Computed values

When a freestanding (001)-oriented tetragonal Hf₀.₅Zr₀.₅O₂ (P42/nmc) thin film with a thickness of 4 cation layers (indexed on a 3.6 × 3.6 × 5.2 Å cell, Hf and Zr in alternate planes, with 2 H2O taken up on each face per 26 Å² cell) is calculated with HSE06 on r²SCAN+rVV10 geometries (remark: not checked against measurements; the bare film is only metastable; it may have no barrier to the lower form; sensitive to the arrangement of H; only metastable), the change in ionisation energy from the bare film (from the bulk band edge, mean of both faces) is -2.38 eV. When a free-standing (100) film of 4 cation layers cut from polar orthorhombic (Pca21) ZrO2 (polar axis c, with 2 H2O taken up on each face per 26 Å² cell) is calculated with r²SCAN+rVV10 (remark: not checked against measurements; the bare film is only metastable; sensitive to the arrangement of H), the change in ionisation energy from the bare film (from the bulk band edge, mean of both faces) is -1.60 eV.